N12 gives KTe (112̄0) in P6₃/mmc (11.1-Å-thick slab) a VBM depth below vacuum of 3.32 eV.

r2SCAN meta-GGA gives the (001) surface of ErAgTe2 in P-421m (9.4 Å film) (remark: doubtful: the cell isn't fully relaxed) a VBM depth below vacuum of 5.39 eV.

DFT (PBEsol) gives SrAc₂S₂H₄ (100) in I4/mmm (4.2-Å-thick slab) a VBM depth below vacuum of 3.91 eV.

DFT (PBEsol) gives the (11-20) surface of MgPb4S2Se3 in R3m (8.3 Å film) (remark: doubtful: the cells may differ in a second way, such as a distortion that only some of them made, so their differences needn't come from the stated change) a VBM depth below vacuum of 4.86 eV.

SCAN+rVV10 predicts that YHOS (010) in P2₁/m (3.9-Å-thick slab) has a VBM depth below vacuum of 5.33 eV.

r2SCAN meta-GGA gives the (100) surface of Li2RaSnSe4 in I-42m (7.1 Å film) a VBM depth below vacuum of 6.15 eV.

HSE06 hybrid DFT gives the (11-20) surface of MgCdZnSe3 in P3m1 (8.3 Å film) a VBM depth below vacuum of 6.46 eV.

HSEsol gives CoAsS (010) in Pca2₁ (11.0-Å-thick slab) a VBM depth below vacuum of 5.56 eV.

GAM predicts that a sheet of MgI₂ in P3m1 (1 layer thick) has a VBM depth below vacuum of 6.30 eV.

WC gives the (001) surface of InCdBr3 in Pnma (15.1 Å film) a VBM depth below vacuum of 5.58 eV.

r2SCAN meta-GGA gives MgGaAs (100) in C2 (14.8-Å-thick slab) a VBM depth below vacuum of 4.49 eV.

HSE06 hybrid DFT gives CoI₂O₆ (100) in P2₁ (10.8-Å-thick slab) a VBM depth below vacuum of 6.98 eV.